Simulation summary

r²SCAN+rVV10 gives the cesium rubidium sodium iodide CsRb$_2$Na$_3$I$_6$ (C2/m) a closest Na–I contact distance of 3.22 Å, a closest Rb–I contact distance of 3.62 Å and a closest Cs–I contact distance of 3.70 Å.
r2SCAN predicts that the sodium thallium sulfide Na$_5$TlS$_4$ (P2$_1$/m) has a closest Tl–S contact distance of 2.54 Å and a closest Na–S contact distance of 2.71 Å.
r2SCAN predicts that the radium neptunium americium oxide Ra$_2$NpAmO$_6$ (Fm$\bar{3}$m) has a closest Np–O contact distance of 2.15 Å, a closest Am–O contact distance of 2.30 Å and a closest Ra–O contact distance of 3.15 Å.
r²SCAN+U predicts that FeCr(PO$_4$)$_2$ (P2$_1$/m) has a closest P–O contact distance of 1.51 Å, a closest Fe–O contact distance of 1.91 Å and a closest Cr–O contact distance of 1.93 Å.
r2SCAN gives the scandium copper phosphide ScCu$_4$P$_2$ (P4$_2$/mnm) a closest Cu–P contact distance of 2.27 Å and a closest Sc–P contact distance of 2.79 Å.
r2SCAN gives TiAuSn (P63mc) a closest Au–Sn contact distance of 2.69 Å and a closest Ti–Au contact distance of 2.90 Å.
r²SCAN+rVV10 gives C2H10N2O6P2Zn2 (P21/c) a closest N–H contact distance of 1.02 Å, a closest H–C contact distance of 1.09 Å, a closest H–P contact distance of 1.41 Å, a closest P–O contact distance of 1.52 Å and a closest Zn–O contact distance of 1.93 Å.
r2SCAN gives intermetallic SmCuSn (P6$_3$mc) a closest Cu–Sn contact distance of 2.70 Å and a closest Sm–Cu contact distance of 2.97 Å.
r2SCAN predicts that Ti$_8$Al$_4$CN$_3$ (P$\bar{3}$m1) has a closest Ti–N contact distance of 2.08 Å, a closest Ti–C contact distance of 2.09 Å and a closest Ti–Al contact distance of 2.82 Å.
r²SCAN+rVV10 gives Ba4PbAt4 (C2/m) a closest Ba–Pb contact distance of 3.36 Å and a closest Ba–At contact distance of 3.60 Å.
r2SCAN predicts that the indium tantalum niobium sulfide In$_2$Ta$_2$NbS$_6$ (R32) has a closest Ta–S contact distance of 2.47 Å, a closest Nb–S contact distance of 2.50 Å and a closest In–S contact distance of 2.84 Å.
r2SCAN predicts that intermetallic NbPt$_9$Zn$_2$ (P4/mmm) has a closest Pt–Zn contact distance of 2.71 Å, a smallest platinum–platinum separation d$_{min}$ of 2.76 Å and a closest Nb–Pt contact distance of 2.77 Å.
r2SCAN gives KNaCmTaO$_5$ (P4/nmm) a closest Ta–O contact distance of 1.84 Å, a closest Na–O contact distance of 2.27 Å, a shortest Cm–O bond length of 2.47 Å and a closest K–O contact distance of 2.88 Å.
r²SCAN+rVV10 gives C9H10AsNO4 (P-1) a closest H–O contact distance of 0.99 Å, a closest H–N contact distance of 1.03 Å, a closest C–H contact distance of 1.08 Å, a closest C–O contact distance of 1.24 Å, a smallest carbon–carbon separation d$_{min}$ of 1.33 Å and a closest C–N contact distance of 1.36 Å.
r²SCAN+rVV10 gives the lanthanum tin telluride La$_5$SnTe$_4$ (I4/m) a closest La–Sn contact distance of 3.19 Å and a closest La–Te contact distance of 3.24 Å.
r2SCAN predicts that the yttrium palladium platinum phosphide Y$_2$Pd$_2$Pt$_4$P (I4/mmm) has a closest Pt–P contact distance of 2.29 Å, a closest Pd–P contact distance of 2.30 Å and a closest Y–Pt contact distance of 3.04 Å.